Calculations on intermetallic Sc₄RuInGa₂ (R-3m, rhombohedral) with r2SCAN+rVV10+SOC yield a DOS within ~0.4 eV of EF of 0.399 states/eV per atom. With DFT (r2SCAN), we obtain for the neutral V_Nb defect (next to 5 Cu and 4 Nb) in intermetallic Nb₃Cu (P4/nmm, tetragonal) (32-atom cell) a DOS within ~0.4 eV of EF of 0.921 states/eV per atom. Calculations on the Cu_Pd defect in cesium palladium fluoride CsPdF₆ (R-3m, rhombohedral) (1 in 8) with DFT (PBEsol) yield a DOS within ~0.4 eV of EF of 0.732 states/eV per atom, a near-EF spin polarization of -28.73 %, a net spin magnetic moment per cell of 6.996 Bohr magnetons and a maximum spin magnetic moment on a single atom of 0.403 Bohr magnetons. With r2SCAN+rVV10, we obtain for the cadmium tin sulfide CdSn₂S₃ (I4/mmm, tetragonal) a DOS within ~0.4 eV of EF of 0.063 states/eV per atom. Calculations on intermetallic SrTiPd₆ (P4/mmm, tetragonal) with hybrid DFT (HSE06) yield a DOS within ~0.4 eV of EF of 0.300 states/eV per atom. Calculations on Zr substituting for Ta in TaAl2 (Pnma) (1 in 8) with r2SCAN+rVV10 yield a DOS within ~0.4 eV of EF of 0.355 states/eV per atom. With SOGGA, we obtain for the Se_S defect (site 2 of 3) in Ag₂GeSbS₄ (Pmn2₁, orthorhombic) (1 in 16) (remark: doubtful: the cells may differ in a second way, such as a distortion that only some of them made, so their differences needn't come from the stated change) a DOS within ~0.4 eV of EF of 0.140 states/eV per atom. With DFT (r2SCAN), we obtain for intermetallic Hf₂Zr₄FeSn₂ (Amm2, orthorhombic) a DOS within ~0.4 eV of EF of 0.895 states/eV per atom and a Zr₆FeSn₂–Hf₆FeSn₂ mixing energy (P-62m endmembers as reference) of 24.27 meV atom⁻¹. Calculations on CaRhAl5 (P4/mmm) with DFT (LDA) yield a DOS within ~0.4 eV of EF of 0.346 states/eV per atom. With hybrid DFT (HSE06), we obtain for the neutral Nb_Zr defect in zirconium niobium nitride ZrNb₅N₆ (R32, rhombohedral) (48-atom cell) a DOS within ~0.4 eV of EF of 0.224 states/eV per atom. Calculations on the Sn_Mg defect (14-fold site) in intermetallic Mg₄Rh₂AuCu (R-3m, rhombohedral) (1 in 16) with DFT (PBEsol) yield a DOS within ~0.4 eV of EF of 0.401 states/eV per atom. Calculations on Bi substituting for As in Fe2Ni9As (P4/mmm) (1 in 4) with DFT (r2SCAN) yield a DOS within ~0.4 eV of EF of 0.649 states/eV per atom, a near-EF spin polarization of -48.95 %, a net spin magnetic moment per cell of 47.14 Bohr magnetons and a maximum spin magnetic moment on a single atom of 3.264 Bohr magnetons.